Calculations on the gas-phase reaction AlH(CH3)F → Al(CH2)F + H2 with rev-vdW-DF2//PBE0-D3(BJ) (remark: the same calculation in ωB97M-V missed its lab check on main-group barriers) yield an enthalpy of activation at 298 K for a single step of 281.5 kJ mol⁻¹.
With ωB97M(2)//PBE0-D3(BJ), we obtain for the gas-phase reaction TeHEt → TeH2 + C2H4 (remark: not checked against measurements) a ΔH‡ (298 K), one step of 226.8 kJ mol⁻¹.
With ωB97M-V//ωB97X-D3(BJ), we obtain for the gas-phase abstraction pathway from PtCl2(CO)2 + SiH3 to PtCl(CO)2 + SiH3Cl (remark: this method missed its lab check on activation energies; strong spin-orbit coupling is left out) an activation enthalpy at 298 K relative to the separated reactants on the doublet surface of -65.1 kJ mol⁻¹.
Calculations on the gas-phase reaction BH2(OSiMe3) → BH + SiMe3(OH) with ωB97M(2)//PBE0-D3(BJ) (remark: not checked against measurements; the saddle lies below the separated products) yield a ΔH‡ (298 K), one step of 461.3 kJ mol⁻¹.
With PW6B95-D3(BJ)//ωB97X-D3(BJ), we obtain for the gas-phase oxidative addition Ru(CH3)Cp(CO) + NH3 → RuH(CH3)(NH2)Cp(CO) (remark: the same calculation in ωB97M-V missed its lab check on activation energies) a ΔH‡(298 K) relative to separated reactants on the singlet surface of 48.3 kJ mol⁻¹.
With PBE0-D3(BJ), we obtain for the gas-phase reaction HfI4 + HF → HfFI3 + HI (remark: not checked against measurements; the barrier from the reactants' complex may be much higher) a one-step enthalpic barrier at 298 K, measured from the isolated reactants of 5.4 kJ mol⁻¹ and an entropy of activation at 298 K and 1 bar (elementary step, from separated reactants) of -125 J/(mol K).
With ωB97M-V//PBE0-D3(BJ), we obtain for the gas-phase reaction Hf(vinyl)(OMe)3 → HfH(OMe)3 + C2H2 (remark: not checked against measurements) a ΔH‡ (298 K), one step of 201.3 kJ mol⁻¹, a one-step activation free energy at 298 K and 1 bar of 202 kJ mol⁻¹, a one-step activation free energy at 500 K and 1 bar of 202 kJ mol⁻¹ and a one-step activation free energy at 700 K and 1 bar of 201 kJ mol⁻¹.
Calculations on the gas-phase oxidative addition Pt(acac)2 + H2O → PtH(acac)2(OH) (acac: acetylacetonate) with PW6B95-D3(BJ)//ωB97X-D3(BJ) (remark: the same calculation in ωB97M-V missed its lab check on activation energies) yield a ΔH‡(298 K) relative to separated reactants on the singlet surface of 204.3 kJ mol⁻¹.